We ran r2SCAN+SOC on the neutral C interstitial in Hf5Al2N3 (R-3m) (supercell of 40 atoms) and found that its density of states within about 0.4 eV of the Fermi level is 0.320 states/eV per atom. We ran SCAN on Ca2GaBi4 (I4/mmm) (remark: doubtful) and found that its density of states within about 0.4 eV of the Fermi level is 0.415 states/eV per atom. We ran PBEsol on ordered Sn0.5Si0.125Ge0.375 (P3m1) and found that its density of states within about 0.4 eV of the Fermi level is 0.072 states/eV per atom and its energy of mixing from SnGe and SnSi in the P63/mmc structure is 3.099 meV/atom. When Ti2TaMoSi4 (Pmm2) is calculated with PBEsol, the density of states within about 0.4 eV of the Fermi level is 0.529 states/eV per atom. We ran PBEsol on a N-on-C substitution (site 1 of 2) in Ti4C3Bi (P63/mmc) (16.7% N substitution) and found that its density of states within about 0.4 eV of the Fermi level is 0.499 states/eV per atom. We ran r2SCAN+rVV10 on Fe substituting for W in hexagonal WC (P-6m2) (1 in 18) (remark: doubtful: the average over energy may be far from the value at the Fermi level itself, and can even change the other way) and found that its density of states within about 0.4 eV of the Fermi level is 0.151 states/eV per atom. We ran r2SCAN on a neutral missing Nb atom in ZrNbCN (P3m1) (supercell of 36 atoms) and found that its density of states within about 0.4 eV of the Fermi level is 0.233 states/eV per atom. We ran MS-B86bl on a vanadium-on-Hf substitution (next to 3 N) in Hf3Zr3CN3 (Cm) (1 out of 9) and found that its density of states within about 0.4 eV of the Fermi level is 0.478 states/eV per atom.